First-principles data

With HSE06, we obtain for Mo5GeSi4 in P4/mmm (remark: doubtful) a N(E) within ~0.2 eV of E_F of 0.855 states/eV per atom.

Calculations on Li2HgSiSSe3 in #8 with PET-MAD-S 1.6 (machine-learned potential) yield a shear modulus (VRH average) of 18.09 GPa, a Young's modulus E in the Hill approximation of 46.92 GPa, an isotropic Poisson ratio (VRH) of 0.297, a longitudinal wave velocity of the polycrystalline aggregate of 3.695 km s⁻¹, a polycrystalline transverse sound velocity of 1.986 km s⁻¹ and an elastic Debye temperature θ_D of 231.6 K.

Calculations on InGa2Al3As6 in #25 with PET-OMAD-S (machine-learned potential) yield an E_f of -0.34 eV per atom.

Calculations on ordered Ga0.4Al0.6P0.6As0.4 in #160 (+1% biaxial strain in the (0001) plane, other dimensions held) with MACE-MPA-0 (machine-learned potential) yield an energy relative to the unstrained structure of 2.777 meV/atom and a mean biaxial stress (tension positive) of 1.995 GPa.

Calculations on NaZn2GaO4 in #121 (-1% biaxial strain in the (110) plane) with LDA yield a volume of 11.7 Å³ per atom.

Calculations on CuGa2AsS2 in #119 (-1% uniaxial strain along [100]) with PET-MAD-S 1.6+D3(BJ) (machine-learned potential) yield a volume of 19.7 Å³ per atom.

With r²SCAN, we obtain for La2VAsO8 in #119 a volume of 15.1 Å³ per atom.

Calculations on trirutile-type magnesium ditantalate (-0.8% uniaxial strain along [110]) with MACE-MPA-0+D3(BJ) (machine-learned potential) (remark: without LO-TO splitting) yield a highest phonon wavenumber at q = 0 (without LO–TO splitting) of 887 cm-1.